Formula; Symmetry; System; Functional; Remark; Result
NbVMn₂; P4/mmm; Mg substitutional on Mn, Mg doping level: 12.5%; HSE06 hybrid DFT; -; electronic density of states near the Fermi level (within about 0.4 eV) 0.373 states/eV per atom
Sc₂Rh₅ZnB₂; P4/mbm; -; SOGGA11; -; electronic density of states near the Fermi level (within about 0.4 eV) 0.367 states/eV per atom
Y₂BiO₂; I4/mmm; -; r2SCAN meta-GGA; -; electronic density of states near the Fermi level (within about 0.4 eV) 0.120 states/eV per atom
TiNb14Al; P4/mmm; neutral Nb vacancy (site 2 of 5), 32-atom cell; HSEsol; -; electronic density of states near the Fermi level (within about 0.4 eV) 0.848 states/eV per atom
ZrAu₂Al; Fm3̄m; Hf substitutional on Zr, 1 out of 8; HSE06 hybrid DFT; -; electronic density of states near the Fermi level (within about 0.4 eV) 0.257 states/eV per atom
MgRuNiAl; F4̄3m; -; HSEsol; -; electronic density of states near the Fermi level (within about 0.4 eV) 0.297 states/eV per atom
NiAs-type cobalt monoantimonide; -; Bi substitutional on Sb, 1 out of 16; DFT (PBEsol); -; electronic density of states near the Fermi level (within about 0.4 eV) 0.723 states/eV per atom
In3S4; I41/amd; -; N12; -; electronic density of states near the Fermi level (within about 0.4 eV) 0.346 states/eV per atom
Hf₆PtSn; Pm3̄; -; MVS; -; electronic density of states near the Fermi level (within about 0.4 eV) 0.835 states/eV per atom
ordered In₀.₂₅Ga₀.₂₅Al₀.₅Sb; P4̄2m; -; SOGGA11; -; electronic density of states near the Fermi level (within about 0.4 eV) 0.408 states/eV per atom
SrPbCrReO₆; F4̄3m; -; LDA+U; doubtful; "electronic density of states near the Fermi level (within about 0.4 eV) 0.284 states/eV per atom; spin polarization near the Fermi level -59.77 %; highest spin magnetic moment among all atomic sites 2.638 μB"
BaMg₁₁Zn; P1̄; neutral Zn-on-Mg antisite defect (next to 2 Ba, 9 Mg and 1 Zn), 26-atom simulation cell; DFT (PBEsol); -; electronic density of states near the Fermi level (within about 0.4 eV) 0.462 states/eV per atom
Ti₂WCo₉; R3m; neutral Ti-on-Co antisite defect (site 1 of 3), 36-atom simulation cell; DFT (PBEsol); -; electronic density of states near the Fermi level (within about 0.4 eV) 1.166 states/eV per atom
InMnTiS₃; Cmcm; neutral In self-interstitial, 36-atom simulation cell; DFT (PBEsol); not the ground state; "electronic density of states near the Fermi level (within about 0.4 eV) 0.501 states/eV per atom; spin polarization near the Fermi level -22.17 %; total magnetic moment per cell 10.21 μB; highest spin magnetic moment among all atomic sites 2.651 μB"
TaMoS₃Te; Pm; neutral vacant S site (site 6 of 6), 24-atom simulation cell; r2SCAN+D3(BJ); -; electronic density of states near the Fermi level (within about 0.4 eV) 0.314 states/eV per atom
Ti₃GaN₂; P6₃/mmc; -; DFT-LDA; -; electronic density of states near the Fermi level (within about 0.4 eV) 0.490 states/eV per atom
Y2Pd5Cu5; Pmmm; Sr substituting for Y (18-fold site), 1 in 4; r2SCAN+SOC; -; electronic density of states near the Fermi level (within about 0.4 eV) 0.303 states/eV per atom
Hf₃Fe₂Ni; P4/mmm; neutral vacant Ni site, 24-atom simulation cell; HSE06 hybrid DFT; -; electronic density of states near the Fermi level (within about 0.4 eV) 0.434 states/eV per atom
K3ScTa2O9; P-3m1; W substituting for Ta, 16.7% W; DFT (PBEsol); -; electronic density of states near the Fermi level (within about 0.4 eV) 0.505 states/eV per atom
LaPd₄Sn₂; I4/mcm; -; WC; -; electronic density of states near the Fermi level (within about 0.4 eV) 0.487 states/eV per atom
Pt₆Cu₅As; Immm; -; HSE06 hybrid DFT; -; electronic density of states near the Fermi level (within about 0.4 eV) 0.299 states/eV per atom
TiRhP; P31m; -; HSE06 hybrid DFT; -; electronic density of states near the Fermi level (within about 0.4 eV) 0.392 states/eV per atom
CrMnPd₆; P4/mmm; Cu substitutional on Mn, 1 out of 4; r2SCAN+rVV10; -; "electronic density of states near the Fermi level (within about 0.4 eV) 1.074 states/eV per atom; spin polarization near the Fermi level 22.22 %; total magnetic moment per cell 27.93 μB; highest spin magnetic moment among all atomic sites 4.307 μB"
CuI₃; P1̄; neutral vacant I site (site 2 of 3), 32-atom simulation cell; DFT (PBEsol); -; electronic density of states near the Fermi level (within about 0.4 eV) 0.550 states/eV per atom
Y3Ir; Pnma; -; r2SCAN+SOC; -; electronic density of states near the Fermi level (within about 0.4 eV) 0.932 states/eV per atom
MgScPdNi; F4̄3m; neutral vacant Pd site, 32-atom simulation cell; OFR2; -; electronic density of states near the Fermi level (within about 0.4 eV) 0.614 states/eV per atom
ordered Hf₀.₂₅Zr₀.₇₅; Pmm2; -; HISS; -; electronic density of states near the Fermi level (within about 0.4 eV) 0.597 states/eV per atom
Sr₂Cu₃Ga₄Ge; P4̄m2; Si substitutional on Ga (site 1 of 3), Si doping level: 6.25%; DFT (PBEsol); -; electronic density of states near the Fermi level (within about 0.4 eV) 0.377 states/eV per atom
MnFe2Si; Fm-3m; Zn substituting for Mn, 25% Zn; HSEsol; -; "electronic density of states near the Fermi level (within about 0.4 eV) 0.506 states/eV per atom; spin polarization near the Fermi level -39.84 %; total magnetic moment per cell 29.01 μB; highest spin magnetic moment among all atomic sites 3.332 μB"
BaPt₂As₂; I4/mmm; neutral interstitial H atom, 25-atom simulation cell; HSEsol; -; electronic density of states near the Fermi level (within about 0.4 eV) 0.352 states/eV per atom
ordered Zr₀.₅Ti₀.₅PdCuAl; P4̄m2; vanadium substitutional on Ti, 1 out of 4; DFT (PBEsol); -; electronic density of states near the Fermi level (within about 0.4 eV) 0.433 states/eV per atom
BaAg₂BiAs; P4/nmm; Rb substitutional on Ba, 1 out of 8; r2SCAN+rVV10; -; electronic density of states near the Fermi level (within about 0.4 eV) 0.275 states/eV per atom